amorphous phase of In-Ga-Zn-O with 2:3:1 cation stoichiometry, O atom (neighbours Ga at 1.86 Å (which has 4 O), Zn at 1.93 Å (4 O), In at 2.11 Å (4 O); 2.98 Å from the defect) at an O vacancy (charge +1; the missing O was bonded to 1 In and 2 Ga; nearest metals Ga at 1.8 Å, In at 1.9 Å, Ga at 2.8 Å, Ga at 3.2 Å and Ga at 3.6 Å) by HSE06 on r2SCAN geometries (remark: not checked against measurements; a learned potential made the glass; this form is never the stable one in HSE06) => ¹⁷O Fermi contact term -48.7 MHz, smallest-magnitude ¹⁷O A-tensor principal component -36.7 MHz, ¹⁷O hyperfine principal value (intermediate in magnitude) -37.2 MHz, ¹⁷O hyperfine tensor eigenvalue of greatest magnitude -72.1 MHz
gallium zinc oxide (amorphous, 5 Ga per 1 Zn), O atom (neighbours Ga at 1.84 Å (which has 5 O), Zn at 1.89 Å (4 O), Zn at 1.90 Å (3 O); 2.58 Å from the defect) at an O vacancy holding two H (charge +1; as two H on metals; the missing O was bonded to 2 Ga and 2 Zn; nearest metals Ga at 2.0 Å, Zn at 2.0 Å, Zn at 2.3 Å, Ga at 2.4 Å and Ga at 3.3 Å) by LAK on r2SCAN geometries (remark: a learned potential made the glass; this form is never the stable one in HSE06) => ¹⁷O Fermi contact term -28.8 MHz, smallest-magnitude ¹⁷O A-tensor principal component -13.2 MHz, ¹⁷O hyperfine principal value (intermediate in magnitude) -13.9 MHz, ¹⁷O hyperfine tensor eigenvalue of greatest magnitude -59.2 MHz